First-principles data

wolfram (space group Pm-3n, cubic), +1% strain applied along the [110] axis by MACE-MPA-0 (machine-learned potential) (remark: without LO-TO splitting) → highest-frequency Γ mode without LO–TO splitting 185 1/cm
Au2GeS3 (space group Cc) by M06-2X → computed energy band gap 3.65 eV
LaCaNiCu (space group Amm2, orthorhombic) by PBEsol (remark: without LO-TO splitting) → highest-frequency Γ mode without LO–TO splitting 186 1/cm
Ga4AlN4Sb (space group Imm2, orthorhombic) by r2SCAN-L → V/N 13.6 Å^3/atom
ordered AlP0.25As0.25Sb0.5 (space group P3m1, trigonal) by AM05 → hole conductivity effective mass (directional harmonic mean) 0.262 mₑ
ZnNiP (space group I4/mmm, tetragonal) by r2SCAN → V/N 13.0 Å^3/atom
MoRu3Si2 (space group P4/mmm, tetragonal) by LDA → computed energy band gap 0.00 eV
Bi4Se4IBr2Cl (space group Cm) by r2SCAN+D3(BJ) → CBM effective mass 0.30 mₑ
ordered Cs0.5Rb0.5KAuSb (space group Pm, monoclinic) by r2SCAN-L (remark: doubtful) → hole conductivity effective mass (directional harmonic mean) 1.520 mₑ
TaMn (space group Pm-3m) by r2SCAN → formation energy -0.13 eV per atom
CuAg (space group Pmmn, orthorhombic) by r2SCAN+SOC → aggregate shear-wave velocity V_S 1.740 km s⁻¹, θ_D from elastic constants 239.8 K
LuSc3O6 (space group R3) by HLE16 → CBM effective mass 2.47 mₑ
Ti2SiPTe2 (space group P-4m2) by HSE06+D3(BJ) → lowest q = 0 optical phonon frequency ν_opt (minus sign if imaginary) 83.83 1/cm
LiScPtSi (space group F-43m, cubic), -1% equibiaxial strain in (001) by r2SCAN → E_strain 1.814 meV per atom, ⟨σ_∥⟩ (tension positive) -1.849 GPa
ordered Sn0.4Ge0.6S0.2Se0.8 (space group R3m, rhombohedral) by vdW-DF2 (remark: doubtful: it relaxed to a cell whose proportions differ from the given one's by over 8%) → CBM effective mass 0.26 mₑ
Pt3AuAl8 (space group Pm-3m, cubic) by MACE-MPA-0 (machine-learned potential) → lowest q = 0 optical phonon frequency ν_opt (minus sign if imaginary) 88.39 1/cm